Simulation summary

With r2SCAN with HSE06 band edges, we obtain for 3C-SiC(110) contacted by titanium diboride (remark: this method failed its lab check) an n-SBH of 0.81 eV and a p-SBH of 1.41 eV. Calculations on zinc oxide (0001) contacted by zirconium monoarsenide with r2SCAN with HSE06 band edges (remark: this method failed its lab check) yield an n-SBH of -0.24 eV and a p-SBH of 2.74 eV. With r2SCAN with HSE06 band edges, we obtain for Ta5Si3 on AlGaN2(0001) (remark: this method failed its lab check) an n-SBH of 1.93 eV and a p-SBH of 2.25 eV. Calculations on CdZnTe2(001) contacted by magnesium with r2SCAN with HSE06 band edges (remark: this method failed a lab check: a barrier's change between two contacts on one III–V crystal; this method failed a lab check: a barrier's change between two nitrides or other such compounds on Si or Ge) yield an n-SBH of 0.27 eV and a p-SBH of 1.20 eV.